Q: What does r²SCAN give for Ca2CoPtN in P4/mmm?
A: The elastic constant C11 is 154 GPa, the elastic constant C12 is 38.8 GPa, the elastic constant C13 is 43.8 GPa, the elastic constant C33 is 294 GPa, the elastic constant C44 is 32.7 GPa and the elastic constant C66 is 43.7 GPa.

Task: estimate the r²SCAN result for ScPd2Zn in I4/mmm.
Answer: elastic constant C11 177 GPa, elastic constant C12 122 GPa, elastic constant C13 119 GPa, elastic constant C33 183 GPa, elastic constant C44 70.6 GPa and elastic constant C66 89.2 GPa

Task: estimate the r²SCAN result for Ca2ZnP2 in Cmc21.
Answer: elastic constant C44 34.7 GPa, elastic constant C55 47.6 GPa and elastic constant C66 45.4 GPa

Q: What does r²SCAN give for Ba3SrPd8 in R3m?
A: The elastic constant C11 is 126 GPa, the elastic constant C12 is 64.3 GPa, the elastic constant C13 is 59.2 GPa, the elastic constant C33 is 132 GPa, the elastic constant C44 is 25.5 GPa and the elastic constant C14 is -7.7 GPa.

Task: estimate the r²SCAN result for Yb2WO6 in P2/c.
Answer: elastic constant C46 -2.1 GPa

Q: What does r2SCAN+rVV10 give for BaPtP in P21/c?
A: The elastic constant C44 is 60.5 GPa, the elastic constant C55 is 41.9 GPa, the elastic constant C66 is 29.6 GPa, the elastic constant C15 is -14.4 GPa, the elastic constant C25 is -3.8 GPa and the elastic constant C35 is -24.2 GPa.

Task: estimate the r²SCAN result for MgSi2B12 in Pnma.
Answer: elastic constant C11 380 GPa, elastic constant C12 57.4 GPa, elastic constant C13 58.2 GPa, elastic constant C22 375 GPa, elastic constant C23 59.8 GPa and elastic constant C33 454 GPa

Q: What does r2SCAN+U give for AgMo3O6(PO4)2 in P21/m?
A: The elastic constant C44 is 16.2 GPa, the elastic constant C55 is 26.8 GPa, the elastic constant C66 is 8.3 GPa, the elastic constant C15 is 0.5 GPa, the elastic constant C25 is -5.6 GPa and the elastic constant C35 is -34.7 GPa.

Task: estimate the r²SCAN result for BaZnGe3 in I4mm.
Answer: elastic constant C11 87.5 GPa, elastic constant C12 64.0 GPa, elastic constant C13 28.4 GPa, elastic constant C33 105 GPa, elastic constant C44 39.6 GPa and elastic constant C66 24.6 GPa

Q: What does r²SCAN give for HgZnS2 in P-4m2?
A: The elastic constant C11 is 104 GPa, the elastic constant C12 is 37.4 GPa, the elastic constant C13 is 59.5 GPa, the elastic constant C33 is 89.6 GPa, the elastic constant C44 is 30.2 GPa and the elastic constant C66 is 13.3 GPa.

Task: estimate the r2SCAN+rVV10 result for CrTiTe4 in C2/m.
Answer: elastic constant C44 17.6 GPa, elastic constant C55 12.1 GPa, elastic constant C66 21.3 GPa, elastic constant C15 -3.4 GPa, elastic constant C25 -2.4 GPa and elastic constant C35 -7.5 GPa

Task: estimate the r2SCAN+rVV10 result for Ga2Te2Se in Cc.
Answer: elastic constant C46 0.5 GPa

Q: What does r²SCAN give for VMoNiIr in Pmmm?
A: The elastic constant C44 is 161 GPa, the elastic constant C55 is 176 GPa and the elastic constant C66 is 207 GPa.

Task: estimate the r²SCAN result for Sc4CS3 in Cmmm.
Answer: elastic constant C11 214 GPa, elastic constant C12 54.2 GPa, elastic constant C13 79.0 GPa, elastic constant C22 241 GPa, elastic constant C23 40.7 GPa and elastic constant C33 234 GPa

Q: What does r²SCAN give for Ni3Pt2Cu2 in C2/m?
A: The elastic constant C44 is 89.8 GPa, the elastic constant C55 is 62.2 GPa, the elastic constant C66 is 108 GPa, the elastic constant C15 is -37.9 GPa, the elastic constant C25 is 0.9 GPa and the elastic constant C35 is 37.7 GPa.

Q: What does r²SCAN give for PdRh5Se8 in F-43m (remark: elastically unstable)?
A: The elastic constant C11 is 105 GPa, the elastic constant C12 is 116 GPa and the elastic constant C44 is 28.4 GPa.

Task: estimate the r²SCAN result for Ag3BiS3 in R3c.
Answer: elastic constant C11 52.5 GPa, elastic constant C12 30.1 GPa, elastic constant C13 26.8 GPa, elastic constant C33 32.1 GPa, elastic constant C44 11.5 GPa and elastic constant C14 0.4 GPa

Q: What does r²SCAN give for V2W3 in P-1?
A: The elastic constant C45 is -4.0 GPa, the elastic constant C46 is 16.2 GPa and the elastic constant C56 is 1.9 GPa.

Q: What does r²SCAN give for La2Rh2CuGe3 in Amm2?
A: The elastic constant C11 is 200 GPa, the elastic constant C12 is 72.0 GPa, the elastic constant C13 is 76.5 GPa, the elastic constant C22 is 177 GPa, the elastic constant C23 is 78.5 GPa and the elastic constant C33 is 167 GPa.

Task: estimate the r²SCAN result for Zr3AuAl3Ge2 in P-62m.
Answer: elastic constant C11 174 GPa, elastic constant C12 128 GPa, elastic constant C13 91.3 GPa, elastic constant C33 201 GPa and elastic constant C44 74.8 GPa

Q: What does r2SCAN+rVV10 give for C4H4F3LiO6S in P21/c?
A: The elastic constant C11 is 25.4 GPa, the elastic constant C12 is 10.7 GPa, the elastic constant C13 is 9.8 GPa, the elastic constant C22 is 33.0 GPa, the elastic constant C23 is 4.0 GPa and the elastic constant C33 is 20.6 GPa.

Task: estimate the r2SCAN+U+rVV10 result for FeSb2F12 in P-1.
Answer: elastic constant C45 2.5 GPa, elastic constant C46 -3.0 GPa and elastic constant C56 -4.5 GPa

Task: estimate the r²SCAN result for Sr4Pd4O11 in P1.
Answer: elastic constant C45 10.3 GPa, elastic constant C46 -4.4 GPa and elastic constant C56 5.5 GPa

Q: What does r²SCAN give for Ba3Au in Pnma (remark: elastically unstable)?
A: The elastic constant C11 is 33.2 GPa, the elastic constant C12 is 7.1 GPa, the elastic constant C13 is 9.1 GPa, the elastic constant C22 is 16.0 GPa, the elastic constant C23 is 8.0 GPa and the elastic constant C33 is 22.5 GPa.